First-principles data

Compound & Case & Theory & Remark & Ionization rate constant K_iz for Maxwellian electrons at T_e = 2 eV [m³/s] & Ionization rate constant K_iz for Maxwellian electrons at T_e = 3 eV [m³/s] & Ionization rate constant K_iz for Maxwellian electrons at T_e = 5 eV [m³/s] & Ionization rate constant K_iz for Maxwellian electrons at T_e = 10 eV [m³/s] \\
\hline
gaseous MnCp(NH2) & name: amido(cyclopentadienyl)manganese & binary-encounter-Bethe (BEB) theory on Hartree-Fock orbitals with an ωB97M-V threshold & not checked against measurements; Hartree-Fock's electronic state may differ from DFT's & 8.4e-16 & 5e-15 & 2.6e-14 & 1.2e-13 \\
gaseous CoCl2(PMe3) & name: dichloro(trimethylphosphine)cobalt & binary-encounter-Bethe (BEB) theory on Hartree-Fock orbitals with an ωB97M-V threshold & not checked against measurements; its ionization threshold is unsure; Hartree-Fock's electronic state may differ from DFT's & 4.2e-16 & 3.7e-15 & 2.5e-14 & 1.4e-13 \\
gaseous As(NMe2) & name: (dimethylamido)arsenic & binary-encounter-Bethe (BEB) theory on Hartree-Fock orbitals with an ωB97M-V threshold & not checked against measurements; a ground state's spin is unsure & 7.7e-16 & 4.2e-15 & 2.1e-14 & 9.1e-14 \\
gaseous SnMe3(NHtBu) & name: (tert-butylamido)trimethyltin & binary-encounter-Bethe (BEB) theory on Hartree-Fock orbitals with an ωB97M-V threshold & not checked against measurements & 7e-16 & 5.1e-15 & 3.3e-14 & 1.7e-13 \\
gaseous Ga(SiH3)3 & name: tris(silyl)gallium & binary-encounter-Bethe (BEB) theory on Hartree-Fock orbitals with an ωB97M-V threshold & not checked against measurements & 7.2e-16 & 5.1e-15 & 3e-14 & 1.4e-13 \\
gaseous aniline & - & binary-encounter-Bethe (BEB) theory on Hartree-Fock orbitals with an ωB97M-V threshold & not checked against measurements & 7.4e-16 & 4.4e-15 & 2.3e-14 & 1.1e-13 \\
gaseous BEt2Cl & name: chlorodiethylborane & binary-encounter-Bethe (BEB) theory on Hartree-Fock orbitals with an ωB97M-V threshold & not checked against measurements & 2.2e-16 & 2.2e-15 & 1.7e-14 & 1e-13 \\
gaseous HfCl3(StBu) & name: (tert-butanethiolato)trichlorohafnium & binary-encounter-Bethe (BEB) theory on Hartree-Fock orbitals with an ωB97M-V threshold & not checked against measurements; Hartree-Fock's electronic state may differ from DFT's & 4.7e-16 & 4.3e-15 & 3.1e-14 & 1.7e-13 \\
gaseous In(CH2SiMe3)Cl2 & name: dichloro(trimethylsilylmethyl)indium & binary-encounter-Bethe (BEB) theory on Hartree-Fock orbitals with an ωB97M-V threshold & not checked against measurements & 3.8e-16 & 3.7e-15 & 2.8e-14 & 1.6e-13 \\
gaseous HfF4(NMe3) & name: tetrafluoro(trimethylamine)hafnium & binary-encounter-Bethe (BEB) theory on Hartree-Fock orbitals with an ωB97M-V threshold & not checked against measurements; Hartree-Fock's electronic state may differ from DFT's & 8.7e-17 & 1.1e-15 & 1e-14 & 7.5e-14 \\
gaseous Ga(NEt2)3 & name: tris(diethylamido)gallium & binary-encounter-Bethe (BEB) theory on Hartree-Fock orbitals with an ωB97M-V threshold & not checked against measurements & 1.1e-15 & 7.8e-15 & 5e-14 & 2.7e-13 \\
gaseous GeMe3(dmae) & name: (2-dimethylaminoethoxy)trimethylgermane & binary-encounter-Bethe (BEB) theory on Hartree-Fock orbitals with an ωB97M-V threshold & not checked against measurements & 5.6e-16 & 4.4e-15 & 3e-14 & 1.7e-13 \\